{"compound": "MoRu3Ni2(010) surface", "space_group": "Amm2, orthorhombic", "system": "8.0 Å film", "method": "PBEsol", "E_surf [J/m^2]": 3.13}
{"compound": "KLaHf2O6", "space_group": "C2/m", "method": "MACE-MPA-0+D3(BJ) (machine-learned potential)", "bulk modulus K [GPa]": 84}
{"compound": "VTe2H", "space_group": "R3m", "system": "sheet, 2 layers", "method": "HISS", "remark": "doubtful", "hole conductivity effective mass (directional harmonic mean) [m_e]": 0.328}
{"compound": "Y2Ti2O5S2(101) surface", "space_group": "I4/mmm, tetragonal", "system": "11.1 Å film", "method": "HSE06", "E_surf [J/m^2]": 1.00}
{"compound": "MgLuAlO4(11-20) surface", "space_group": "R3m, rhombohedral", "system": "8.4 Å film", "method": "PBEsol", "conduction band minimum below the vacuum level [eV]": 2.14}
{"compound": "K3CrO8", "space_group": "I-42m, tetragonal", "system": "V_K^{×} (8-fold site), 24-atom cell", "method": "PBEsol", "total magnetization of the cell [Bohr magnetons]": 1, "maximum local spin moment [Bohr magnetons]": 0.820}
{"compound": "MgY2O4", "space_group": "Imma", "method": "PBEsol", "unit-cell parameter a [Å]": 6.514, "cell parameter along the b axis [Å]": 6.642, "unit-cell edge length c [Å]": 8.945}
{"compound": "LaFeAl11", "space_group": "P-1", "system": "neutral Al vacancy (next to 12 Al, 1 Fe and 1 La), 26-atom cell, from the pure elements", "method": "HSE06", "remark": "doubtful: it includes the strain energy of another functional's geometry", "formation enthalpy [eV]": 0.93}
{"compound": "Pd13B2", "space_group": "P-1, triclinic", "system": "Ga_B, 1 in 4", "method": "PBEsol", "energy of substitution [eV]": 1.23}
{"compound": "Ni2PTe2", "space_group": "P6_3/mmc, hexagonal", "system": "two-dimensional (2D) nanosheet, 1 layer", "method": "HSE06+D3(BJ)", "work function Φ [eV]": 4.40}
{"compound": "LaAgCu", "system": "(110)-oriented film, about 8 Å thick (on the ordered crystal's own axes), with Lu for the outermost La", "method": "HISS", "mean density of states in a window of roughly ±0.2 eV centred on E_F [states/eV per atom]": 0.512}
{"compound": "Cd2HgSe2Te", "space_group": "P3m1", "system": "(11-20) surface, 8.8 Å film", "method": "vdW-DF3-opt1", "valence band maximum below the vacuum level [eV]": 5.51}
{"compound": "TlCdSbCl6", "space_group": "P312", "system": "(11-20) surface, 6.8 Å film", "method": "r2SCAN", "mean nearest-neighbour (NN) spacing [Å]": 2.513, "extent of the slab's atomic coordinates along the surface normal [Å]": 5.991, "shortest interatomic contact [Å]": 2.406}
{"compound": "ordered W0.5Mo0.5S0.5Se1.5", "space_group": "Pm, monoclinic", "method": "PET-OMAD-S+D3(BJ) (machine-learned potential)", "formation energy per atom [eV per atom]": -0.74}
{"compound": "LaYSbBi", "space_group": "R3m", "method": "PBEsol", "mean density of states in a window of roughly ±0.4 eV centred on E_F [states/eV per atom]": 0.198}
{"compound": "HfMoO4(100) surface", "space_group": "Cmmm, orthorhombic", "system": "13.4 Å film", "method": "r2SCAN", "net magnetization [Bohr magnetons per atom]": 0.33}